Computed values

zinc-blende GaP (space group F-43m), O on P's site, charge +1, no free-carrier scattering, 1e20 defects/cm³ | PBEsol (partly with r2SCAN force constants) + T-matrix and Boltzmann transport (remark: the same calculation in r2SCAN missed its lab check on dopants that give free carriers; the defect's scattering is probably a little low; rough, as an atom is too loosely held to be harmonic) | average inverse phonon lifetime due to defects at 0.5 THz: 0.19 ns⁻¹ | average inverse phonon lifetime due to defects at 1 THz: 12 ns⁻¹ | average inverse phonon lifetime due to defects at 1.5 THz: 81 ns⁻¹ | average inverse phonon lifetime due to defects at 2 THz: 19 ns⁻¹ | average inverse phonon lifetime due to defects at 3 THz: 50 ns⁻¹
bare TiN(100), surface Ti atom (bonded to 5 N, and to C of the adsorbate; 0.1 Å above the adsorbate-free surface's top heavy atom) beside intact adsorbed pyridine, coverage 0.86 per nm² | RPBE ΔSCF on r2SCAN+rVV10 geometries (remark: its lab check passed, but had no case like this; its calibration, in a metal, may not carry over) | Ti 2p3/2 BE (vs. E_F, one-point calibration to experiment): 454.95 eV
N on O's site in amorphous In-Ga-Zn oxide (In:Ga:Zn = 2:1:2), at an O site originally bonded to Ga at 1.90 Å, In at 2.04 Å, In at 2.11 Å | HSE06 (relaxed in HSE06) (remark: a learned potential made the glass; not checked against measurements, and a related check on crystals missed; one site in one model) | effective electron correlation energy (U): -0.58 eV
SiH2(NHtBu)2 adsorbed on Ru(0001), with a quarter layer of O in hcp hollows (2×2), molecular adsorbate, areal density 0.57 nm⁻² | vdW-DF2 (remark: at best metastable, as a reacted form is lower in r2SCAN+rVV10) | length of the shortest adsorbate-to-surface H-Ru bond: 1.86 Å
W native oxide, modeled as a-WO3 with 4.1 OH/nm², reaction Ru(tmm)(CO)3 → Ru(tmm)(CO)2* + CO (Ru(tmm)(CO)3 = tricarbonyl(trimethylenemethane)ruthenium) at a full inhibitor layer of (dimethylamino)trimethylsilane (bound by SiMe3(NMe2) + H* → SiC3H9* + C2H7N; 2.7 per nm²), less one molecule per cell,, at a gas pressure of 10 Pa, in a 1.46 nm² simulation cell | transition-state theory on optB88-vdW//r2SCAN+rVV10 (remark: not checked against measurements; an unconfirmed saddle; one patch of a glass that a learned potential made; with estimated vibrations) | Arrhenius parameter E_a for the rate constant from the adsorbed state at 250 °C: 1.61 eV | log10 of the surface reaction rate constant relative to the adsorbed state, k in s⁻¹, T = 250 °C: -1.7 | log10(k_rev/s⁻¹) at 250 °C: 10.4 | log10 of the reaction probability at 250 °C: -11.3
a-Si3N4 surface bearing 4.3 NH2 groups and 4.3 NH groups per nm², reaction Ru(PhEt)(Et-chd) → Ru(PhEt)* + Et-chd (Ru(PhEt)(Et-chd) = (1-ethyl-1,4-cyclohexadiene)(ethylbenzene)ruthenium) at a full inhibitor layer of acetic acid (bound by AcOH + NH2* → C2H3O2* + NH3; 4.3 per nm²), at a gas pressure of 10 Pa, in a 1.16 nm² simulation cell | transition-state theory on ωB97M-V//r2SCAN+rVV10 (remark: not checked against measurements; a spectator ligand has slipped on or left its metal; crowded by its periodic images; from a constrained structure, not a true saddle; its edge-sharing tetrahedra may be unusually reactive; one patch of a glass that a learned potential made; the products lie above the transition state; the separated products may be too high; the slab has a lower form; with estimated vibrations) | log10 of the net rate per site in s⁻¹ at 150 °C, for this reaction in the absence of competing ones: -18.8 | log10 of the net rate per site in s⁻¹ at 250 °C, for this reaction in the absence of competing ones: -15.1 | log10 of the net rate per site in s⁻¹ at 350 °C, for this reaction in the absence of competing ones: -12.5
the reaction 7/3 IrAl(s) + IrCl(CO)3(g) → Al2O3(s) + 1/3 AlCl3(s) + 10/3 Ir(s) + 3 C(s) | optB88-vdW//rev-vdW-DF2 (remark: this method missed its lab check, putting depositions too far uphill) | electronic reaction energy ΔE_r: -9.68 eV | reaction Gibbs energy at 200 °C with all gaseous species at partial pressures of 1 bar: -8.01 eV | reaction Gibbs energy at 300 °C with all gaseous species at partial pressures of 1 bar: -7.68 eV | reaction Gibbs energy at 400 °C with all gaseous species at partial pressures of 1 bar: -7.35 eV
a-InZnO (In:Zn = 1:5), In atom (neighbours O at 2.11, 2.17, 2.23 and 2.30 Å; H at 1.74 Å; nearest metal Zn at 3.05 Å; 1.74 Å from the defect) at an O vacancy holding two H (charge 0; as two H on metals; the missing O was bonded to 3 In; nearest metals In at 2.0 Å, In at 2.3 Å, In at 2.8 Å, Zn at 3.5 Å and Zn at 3.6 Å) | LAK ΔSCF on r2SCAN geometries (remark: not checked against measurements; a learned potential made the glass) | XPS chemical shift ΔE_b of the In 3d level relative to its mean in the defect-free film: 0.15 eV
a-InGaZnO (In:Ga:Zn = 10:1:1), O atom (bonded to 2 In and 1 Ga at 1.89 to 2.12 Å), sample 3, generated by quenching, no defect introduced | DFT-r2SCAN (remark: such values missed their lab check; a learned potential made the glass) | C_Q(¹⁷O): 4.42 MHz | EFG tensor asymmetry: 0.24
dissociative attachment of a free electron to GeOBr (gas phase, products GeO⁻ and Br) | B2GP-PLYP-D3(BJ)//ωB97X-D3(BJ) (remark: not checked against measurements) | 0 K thermochemical limit for the reaction: 0.47 eV
otherwise H-covered Ge(001) with a (2×1) reconstruction, reaction SiH3CH3(g) → SiH3* + CH3* (dissociative adsorption) at the two atoms of one dimer (bare Ge and bare Ge), surface cell area 2.56 nm² | transition-state theory on HSE06-D3(BJ)//r2SCAN+rVV10 with a ωB97M-V cluster correction (remark: r2SCAN+rVV10 missed its lab check on barriers) | lg(r/s⁻¹) per free surface site, gas → TS, 1 Torr, 300 °C: -8.6 | lg(r/s⁻¹) per free surface site, gas → TS, 1 Torr, 400 °C: -7.1 | lg(r/s⁻¹) per free surface site, gas → TS, 1 Torr, 500 °C: -5.9 | log10[k(300 °C)/s⁻¹], starting from the adsorbed state: -2.6 | log10[k(400 °C)/s⁻¹], starting from the adsorbed state: -0.5 | log10[k(500 °C)/s⁻¹], starting from the adsorbed state: 1.1
amorphous Al2O3 surface with an OH density of 7.2 nm⁻², reaction Mo(CO)6 → Mo(CO)5* + CO at a full inhibitor layer of butylphosphonic acid (bound by BuPO3H2 + OH* → PC4H10O3* + H2O; 5.4 per nm²), at a gas pressure of 10 Pa, in a 1.11 nm² simulation cell | transition-state theory on ωB97M-V//r2SCAN+rVV10 (remark: not checked against measurements; a structure isn't fully relaxed; from a constrained structure, not a true saddle; one patch of a glass that a learned potential made; the final products' energy is unknown; the reference layer relaxed to a lower form; the slab has a lower form; with estimated vibrations) | log10 of the net rate per site in s⁻¹ at 150 °C, for this reaction in the absence of competing ones: -143.3 | log10 of the net rate per site in s⁻¹ at 250 °C, for this reaction in the absence of competing ones: -116.0 | log10 of the net rate per site in s⁻¹ at 350 °C, for this reaction in the absence of competing ones: -97.4